{"formula": "monoclinic hafnium oxide", "case": "H–Si complex (H_i–Si_Hf), charge 0, spin 1/2, about C1 symmetry, nucleus: O with 3 Hf at 2.06 to 2.16 Å, 2.85 Å from the atom with the most spin", "xc": "HSE", "remark": "this charge is never the stable one", "smallest-magnitude principal value of the ¹⁷O hyperfine tensor [MHz]": -16.9, "¹⁷O principal hyperfine coupling constant (middle by magnitude) [MHz]": -17.0, "principal component of A(¹⁷O) with the largest absolute value [MHz]": -26.4, "core-polarisation term of the isotropic ¹⁷O HFCC [MHz]": 2.03}
{"formula": "alpha-quartz SiO2", "sg": "P3221", "case": "B on Si's site next to B on Si's site, charge -1, spin 1/2, about C1 symmetry, nucleus: O with 1 B at 1.44 Å and 1 Si at 1.60 Å, 2.39 Å from the atom with the most spin", "xc": "HSE", "smallest-magnitude principal value of the ¹⁷O hyperfine tensor [MHz]": -9.02, "¹⁷O principal hyperfine coupling constant (middle by magnitude) [MHz]": -9.40, "principal component of A(¹⁷O) with the largest absolute value [MHz]": -27.3, "core-polarisation term of the isotropic ¹⁷O HFCC [MHz]": 4.50}
{"formula": "beta-gallium oxide", "sg": "C2/m, #12", "case": "Cu replacing Ga (Cu_Ga), charge -1, spin 1/2, on the Ga site with 6 O at a mean 2.00 Å, about C1 symmetry, nucleus: O with 2 Ga at 1.80 to 1.88 Å and 1 Cu at 2.08 Å, 2.08 Å from the atom with the most spin", "xc": "HSE", "smallest-magnitude principal value of the ¹⁷O hyperfine tensor [MHz]": -5.56, "¹⁷O principal hyperfine coupling constant (middle by magnitude) [MHz]": -5.65, "principal component of A(¹⁷O) with the largest absolute value [MHz]": -18.1, "core-polarisation term of the isotropic ¹⁷O HFCC [MHz]": 2.66}
{"formula": "α-alumina", "sg": "R-3c, #167", "case": "vacancy–C complex (v_O–C_O), charge -1, spin 1/2, about C1 symmetry, nucleus: O with 4 Al at 1.86 to 1.97 Å, 1.97 Å from the atom with the most spin", "xc": "HSE", "smallest-magnitude principal value of the ¹⁷O hyperfine tensor [MHz]": -17.5, "¹⁷O principal hyperfine coupling constant (middle by magnitude) [MHz]": -17.5, "principal component of A(¹⁷O) with the largest absolute value [MHz]": -30.5, "core-polarisation term of the isotropic ¹⁷O HFCC [MHz]": 3.09}
{"formula": "rutile (titanium dioxide)", "case": "vacancy–Al complex (v_O–Al_Ti), charge 0, spin 1/2, about C1 symmetry, nucleus: O with 3 Ti at 1.87 to 2.01 Å, 2.01 Å from the atom with the most spin", "xc": "HSE", "smallest-magnitude principal value of the ¹⁷O hyperfine tensor [MHz]": -0.11, "¹⁷O principal hyperfine coupling constant (middle by magnitude) [MHz]": 9.59, "principal component of A(¹⁷O) with the largest absolute value [MHz]": 13.1, "core-polarisation term of the isotropic ¹⁷O HFCC [MHz]": -1.65}
{"formula": "InGaZnO4 (IGZO)", "sg": "P2/m, #10", "case": "Mn replacing Ga (Mn_Ga), Ga and Zn ordered in rows, charge +2, spin 1, about Cs symmetry, nucleus: O with 1 Mn at 1.67 Å and 2 Zn at 2.12 Å, 1.67 Å from the atom with the most spin", "xc": "HSE", "smallest-magnitude principal value of the ¹⁷O hyperfine tensor [MHz]": 5.36, "¹⁷O principal hyperfine coupling constant (middle by magnitude) [MHz]": 13.0, "principal component of A(¹⁷O) with the largest absolute value [MHz]": -30.4, "core-polarisation term of the isotropic ¹⁷O HFCC [MHz]": -2.16}
{"formula": "bixbyite In2O3", "sg": "Ia-3", "case": "Cr on In's site, charge 0, spin 3/2, on the In site with 6 O at a mean 2.18 Å, about S6 symmetry, nucleus: O with 4 In at 2.13 to 2.22 Å, 4.09 Å from the atom with the most spin, mean of 6 alike", "xc": "HSE", "smallest-magnitude principal value of the ¹⁷O hyperfine tensor [MHz]": -0.52, "¹⁷O principal hyperfine coupling constant (middle by magnitude) [MHz]": -0.76, "principal component of A(¹⁷O) with the largest absolute value [MHz]": -1.23, "core-polarisation term of the isotropic ¹⁷O HFCC [MHz]": 0.12}
{"formula": "B4 zinc oxide", "case": "N–Cu complex (N_O–Cu_Zn), charge 0, spin 1, about C1 symmetry, nucleus: O with 3 Zn at 1.97 to 1.98 Å and 1 Cu at 1.98 Å, 1.98 Å from the atom with the most spin", "xc": "HSE", "smallest-magnitude principal value of the ¹⁷O hyperfine tensor [MHz]": -4.17, "¹⁷O principal hyperfine coupling constant (middle by magnitude) [MHz]": -7.20, "principal component of A(¹⁷O) with the largest absolute value [MHz]": -22.6, "core-polarisation term of the isotropic ¹⁷O HFCC [MHz]": 5.52}